DFT results

hexagonal InRuAs (No. 189) / DFT (LDA) / volume 17.0 Å³/atom